Simulation summary

formula & space group & functional & result \\
\hline
GaCoHf₂ & P2₁/m, no. 11 & r²SCAN & maximum spin moment within an atomic sphere 0.92 μB \\
C4H12Co2N2O8P2 & P-1 & r2SCAN+U+rVV10 & a-axis hole mass mh,a 7.7 mₑ \\
Ni₂Zr₄H₉ & P1̄, no. 2 & r²SCAN & volume-normalized absorption cross section of a small nanosphere in water (400–700 nm) 17 μm²/μm³; volume-normalized absorption cross section of a small nanosphere in water (700–1350 nm) 6.1 μm²/μm³ \\
NiLiN & Pmc2₁, no. 26 & r²SCAN & Pugh ratio (K/G) 2.00; longitudinal speed of sound 5.66 km s⁻¹; shear-wave speed cs 3.10 km s⁻¹; Debye-averaged speed of sound 3.46 km s⁻¹; Debye characteristic temperature 441 K; κph,min 1.2 W m⁻¹ K⁻¹ \\
B2 AlDy & - & r²SCAN & wavelength of the dip in R(λ) 450 nm; reflectance at the dip 58 % \\
YSc5Pd6 & Cmmm & r²SCAN & plasma frequency ωp 5.87 eV; r.m.s. Fermi speed 6.40 ×10⁵ m/s; ρ0 × λ 9.41 ×10⁻¹⁶ Ω m²; minimum plasma frequency 5.72 eV; highest plasma frequency ωp in any direction 5.97 eV; best-axis ρλ 9.11 ×10⁻¹⁶ Ω m² \\
VTi₂SbN & Cmcm, no. 63 & r²SCAN & V quadrupolar coupling magnitude 6.12 MHz; highest-frequency V NQR line 1.31 MHz; Sb-site Vzz 22.1 ×10²¹ V/m²; η of the EFG at Sb 0.33; Sb quadrupolar coupling magnitude 290 MHz; highest-frequency Sb NQR line 85.1 MHz \\
Pd2RuTe2 & Ibam & r²SCAN & absorptive part of the interband relative permittivity at 3 eV 13; absorptive part of the interband relative permittivity at 5 eV 6.7 \\